Computed values

| Compound | Space group | Case | Theory | Remark | Result |
|---|---|---|---|---|---|
| amorphous InGaZnO_x (In/Ga/Zn molar ratio 10/1/1) | - | O atom (bonded to 3 In; to 4 In without the defect; 3.91 Å from the defect) at interstitial H (charge +1; as a hydroxyl; nearest metals In at 2.4 Å, In at 2.6 Å, In at 2.7 Å, In at 2.8 Å and In at 3.1 Å) | r2SCAN | such values missed their lab check; a learned potential made the glass | quadrupole coupling C_Q of ¹⁷O 3.94 MHz; field-gradient asymmetry η 0.22 |
| amorphous InGaZnO_x (In/Ga/Zn molar ratio 1/4/1) | - | Ga atom (bonded to 5 O; 2.42 Å from the defect) at interstitial H (charge -1; as a hydroxyl; nearest metals Ga at 2.4 Å, Ga at 2.5 Å, In at 2.5 Å, Ga at 3.3 Å and Ga at 3.5 Å) | r2SCAN | such values missed their lab check; a learned potential made the glass; the structure isn't a minimum in HSE06; metals trap two of the electrons, and in HSE06 such forms are almost never as stable as charge +1; includes a lasting rearrangement of the glass | quadrupole coupling C_Q of ⁷¹Ga -10.3 MHz; field-gradient asymmetry η 0.68 |
| hafnium diboride | P6/mmm | nitrogen interstitial (N_{i}), ground-state configuration, N adjacent to 2 B | r2SCAN | - | vibrational energy ħω of N in the fixed host (lowest of three modes) 28 meV; vibrational energy ħω of N in the fixed host (middle of three modes) 43 meV; vibrational energy ħω of N in the fixed host (highest of three modes) 164 meV |
| wurtzite AlN | P63mc | Ni on Al's site, charge 0, spin 3/2, about C3v symmetry, nucleus: N with 4 Al at 1.89 to 1.90 Å, 4.78 Å from the atom with the most spin, mean of 9 alike | HSE06 | - | isotropic ¹⁴N hyperfine coupling a 0.44 MHz; axial ¹⁴N hyperfine coupling b (A∥ = a + 2b) 0.20 MHz; quadrupole coupling eQVzz/h of ¹⁴N -0.02 MHz; net spin on the atom (in its Voronoi cell) 0.008 electrons; net s spin on the atom (in its PAW sphere) 0.001 electrons; net p spin on the atom (in its PAW sphere) 0.006 electrons |
| bare GaN(10-10) surface | - | surface N atom (bonded to 3 Ga, and to Pt of the adsorbate; 0.1 Å above the adsorbate-free surface's top heavy atom) beside reacted Pt(MeCp)Me3 (split into C8H13Pt (on Ga and N) and CH3 (on Ga)), coverage = 1.01/nm2 | r²SCAN on r²SCAN+rVV10 geometries | other products may be lower | Bader charge of N (ground state) -1.48 e; Bader charge of N (with the core hole, counting its charge) -1.29 e |
| hydroxyl-covered monoclinic HfO2(-111) with OH densities of 2.3 nm⁻² (terminal) and 2.3 nm⁻² (bridging) | - | surface O atom (bonded to H and Hf, and to Si of the adsorbate; donating an H bond to Br; 0.1 Å above the adsorbate-free surface's top heavy atom) beside reacted SiBr4 (split into Br3Si (on Hf and O) and Br (on Hf)), coverage = 0.76/nm2 | r²SCAN on r²SCAN+rVV10 geometries | other products may be lower | Bader charge of O (ground state) -1.47 e; Bader charge of O (with the core hole, counting its charge) -0.92 e |
| fully OH-terminated Si(111) surface | - | recoil ejection of Si from the surface, one trajectory following a 13.62 eV push of Si directly away from the surface along its normal, 4 Si-Si bonds holding it, 2.92 Å beneath the uppermost atom, 1.15 nm² cell at 0 K | r²SCAN molecular dynamics | - | gain in potential energy (at 5.67 fs) 1.32 eV; gain in potential energy (at 11.76 fs) 3.28 eV; gain in potential energy (at 17.34 fs) 4.91 eV; gain in potential energy (at 25 fs) 6.51 eV; gain in potential energy (at 33.74 fs) 7.21 eV; gain in potential energy (at 42.36 fs) 7.84 eV |
| one sulfur atom introduced into the amorphous TiN structure | - | avg. across cells | r²SCAN on a learned potential's geometries | an unconverged hop may be higher; one hop may have a higher saddle; a learned potential made the glass | mean hop length along the easiest endless path 1.1 Å |
| free-standing (001) slab of polar orthorhombic (Pca21) HfO2 with 6 cation layers | - | polar axis c, 1×2 cell, 2 OH⁻ on the positive face and 2 H⁺ on the negative face, co-doped with 1 Nb for Hf and 1 N for O per 52 Å² cell, dopants in the outermost cation layer at the negative face | one-shot HSE06 on r²SCAN+rVV10 orbitals and geometries | not checked against measurements | solution energy (taking up monoclinic NbON and giving off monoclinic HfO2) -0.764 eV per Nb |
| intermediate of the gas-phase protolysis Co(EtCp)2 + HCl → Co(EtCp)Cl + EtCpH | - | doublet, whose only reacting bonds are the old Co-C and the new H-C; EtCpH: 1-ethylcyclopentadiene | ωB97X-D3(BJ) | - | Co-C distance (bond that the reaction breaks) 2.05 Å; Co-C Mayer bond order (bond that the reaction breaks) 2.02; H-Cl distance (bond that the reaction breaks) 2.09 Å; H-Cl Mayer bond order (bond that the reaction breaks) 0.23; Co-Cl distance (bond that the reaction forms) 3.78 Å; Co-Cl Mayer bond order (bond that the reaction forms) 0.05 |
| α-Al2O3 | R-3c | Si on Al's site next to interstitial H, net spin 1 μB at charge +1 and 0 μB at charge 0, in a metastable form at charge +1 | HISS | one charge is never the lowest (negative U); such values missed their lab check | vertical emission energy if radiative (electron capture at charge +1) 1.67 eV; vertical photoionization energy (electron release from charge 0) 7.21 eV; vertical emission energy if radiative (hole capture at charge 0) 2.23 eV; vertical photoionization energy (hole release from charge +1) 7.78 eV |
| SnS2 under PtSSe (Se-Pt-S from the bottom), AbC CaB-stacked bilayer | - | stacking listed bottom to top, anions in uppercase, layers strained to a common in-plane lattice constant | HSE06-D3(BJ) on r²SCAN+rVV10 geometries | not checked against measurements | electrostatic potential step (vacuum above minus below) -813.5 mV |
| α-cristobalite SiO2(101) with 4.9 NH2 per nm² | - | C atom (in C6H18N3Sn; bonded to 3 H and N; one of 6 alike) of the adsorbed product of the step N-H* + Sn(NMe2)4 → N-Sn(NMe2)3* + HNMe2, coverage 0.61 per nm² | r²SCAN on r²SCAN+rVV10 geometries | one of several forms of this termination; the surface is metastable, as it has a lower form; the product may have lower forms | Bader charge of C (ground state) 0.39 e; Bader charge of C (with the core hole, counting its charge) -0.76 e; adsorbate's gain of Bader electrons with the core hole (which overstates the charge transfer) 0.09; range of the initial-state C 1s shifts over the like atoms (highest less lowest) 0.26 eV |
| sinoite (disilicon dinitride oxide) | - | substitutional fluorine impurity at the oxygen site (F_{O}), spin-polarized, total moment 1 μB at charge state 0 and 0 μB at charge state -1, not the lowest-energy structure but a metastable one at charge state 0 | r2SCAN | one charge is never the lowest (negative U); it has rearranged away from the named sites | mass-weighted displacement ΔQ between the charge states (0/-1) 6.59 amu^½ Å; largest displacement of an atom between the charge states (0/-1) 0.88 Å |
| rhombohedral aluminum trifluoride | - | gold interstitial (Au_{i}) | HSE06 | a lower state may be missing; spin-orbit coupling matters here, and is left out; less sure for a partly filled d or f shell; the host's gap may be too narrow; this method missed its lab check | transition level above valence band (+2/+1) 1.94 eV; transition level below conduction band (+2/+1) 8.61 eV; transition level above valence band (+1/-1) 7.28 eV; transition level below conduction band (+1/-1) 3.27 eV |
| amorphous InGaZnO_x (In/Ga/Zn molar ratio 1/2/1) | - | Ga atom (neighbours O at 1.84, 1.86, 1.97 and 2.06 Å; H at 1.66 Å; nearest metal In at 3.20 Å; 1.66 Å from the defect) at an O vacancy with one H 3.9 Å away (charge -1; as H on metal; the missing O was bonded to 1 In, 2 Ga and 1 Zn; the metals nearest to the vacant site are Ga at 1.8 Å, In at 2.0 Å, In at 2.2 Å, Zn at 2.5 Å and In at 3.2 Å) | HSE06 on r²SCAN geometries | such values missed their lab check; a learned potential made the glass; the structure isn't a minimum in HSE06; metals trap two of the electrons, and in HSE06 such forms are almost never as stable as charge +1; the sign means little, as η is near 1 | quadrupole coupling C_Q of ⁷¹Ga 19.8 MHz; field-gradient asymmetry η 0.92 |